According to r²SCAN+rVV10, the Li-Ni-In compound Li₂NiIn (space group F4̄3m, No. 216) has a density of states N(E) averaged over approximately EF ± 0.4 eV of 0.448 states/eV per atom.
At the DFT-r2SCAN level, V6Ir3Rh (space group Amm2) shows a density of states N(E) averaged over approximately EF ± 0.4 eV of 0.913 states/eV per atom and a ΔE_mix vs. I4/mmm V₃Rh₂ and I4/mmm V₃Ir₂ of -3.937 meV per atom.
At the mBEEF level, a neutral lanthanum-site vacancy (V_La) in lanthanum nickel aluminum phosphide (La₂Ni₄AlP₃) (space group P4̄m2, No. 115) (30-atom cell) shows a density of states N(E) averaged over approximately EF ± 0.4 eV of 0.576 states/eV per atom.
At the mBEEF level, a neutral palladium-site vacancy (V_Pd) in Sc-Pd-Ag-Ga compound ScPd₂AgGa₂ (space group P3̄m1, No. 164) (36-atom cell) shows a density of states N(E) averaged over approximately EF ± 0.4 eV of 0.431 states/eV per atom.
At the DFT-PBEsol level, titanium vanadium silicide (TiVSi) (space group P4/nmm, No. 129) shows a density of states N(E) averaged over approximately EF ± 0.4 eV of 0.600 states/eV per atom.
According to SCAN, Ba₂LiAg₃In₂Ge₂ (space group Pmm2, No. 25) has a density of states N(E) averaged over approximately EF ± 0.4 eV of 0.523 states/eV per atom.
According to DFT-PBEsol, a neutral rhodium-site vacancy (V_Rh) in lanthanum rhodium germanide (LaRh₄Ge₂) (space group P4₂/mnm, No. 136) (28-atom cell) has a density of states N(E) averaged over approximately EF ± 0.4 eV of 0.725 states/eV per atom.
According to DFT-r2SCAN, BaPtAuBiSb (space group P21/m) has a density of states N(E) averaged over approximately EF ± 0.4 eV of 0.337 states/eV per atom.
According to DFT-r2SCAN, the Ni-Au-In compound Ni₂AuIn (space group P4/mmm, No. 123) (remark: doubtful: the average over energy may be far from the value at the Fermi level itself, and can even change the other way) has a density of states N(E) averaged over approximately EF ± 0.4 eV of 0.554 states/eV per atom.
According to TASK, a neutral Ag-on-Mg antisite in MgPd2Ag (space group P4/mmm) (32-atom cell) has a density of states N(E) averaged over approximately EF ± 0.4 eV of 0.280 states/eV per atom.
At the mBEEF level, the V-W-Mo-Ru compound VWMoRu (space group F4̄3m, No. 216) shows a density of states N(E) averaged over approximately EF ± 0.4 eV of 0.944 states/eV per atom.
According to DFT-HSE06, 6R-tantalum diselenide has a density of states N(E) averaged over approximately EF ± 0.4 eV of 0.461 states/eV per atom.
According to DFT (LDA), a phosphorus-for-carbon substitution (P_C) in magnesium rhodium carbide (Mg₂Rh₆C) (space group Fm3̄m, No. 225) (1 in 4) has a density of states N(E) averaged over approximately EF ± 0.4 eV of 0.809 states/eV per atom.
At the DFT (LDA) level, vanadium tin sulfide (VSnS₄) (space group P2/c, No. 13) shows a density of states N(E) averaged over approximately EF ± 0.4 eV of 0.504 states/eV per atom and a max. atomic spin moment ms of 0.880 Bohr magnetons.
At the DFT-PBEsol level, a thallium-for-aluminum substitution (Tl_Al) in Au-Al compound AuAl (space group Pnma, No. 62) (6.25% Tl) shows a density of states N(E) averaged over approximately EF ± 0.4 eV of 0.247 states/eV per atom.
At the DFT (LDA) level, iridium aluminum oxide (IrAl₂O₆) (space group P4₂/mnm, No. 136) shows a density of states N(E) averaged over approximately EF ± 0.4 eV of 0.421 states/eV per atom.